First-principles data

Compound & System & Functional & Remark & C_Q(¹⁷O) [MHz] & EFG asymmetry parameter η \\
\hline
low-density amorphous InGaZnO$_4$ (5.53 g/cm³) & O atom (neighbours Ga at 1.94 Å (which has 4 O), Zn at 2.04 Å (4 O), In at 2.26 Å (4 O), In at 2.32 Å (6 O); 2.91 Å from the defect) at an O vacancy holding one H (charge +1; as H on metal; the missing O was bonded to 2 In and 1 Zn; nearest metals In at 1.9 Å, In at 2.0 Å, In at 3.2 Å, Zn at 3.4 Å and In at 3.4 Å) & LAK on r²SCAN geometries & such values missed their lab check; a learned potential made the glass; includes a lasting rearrangement of the glass; the sign means little, as η is near 1 & -3.17 & 0.99 \\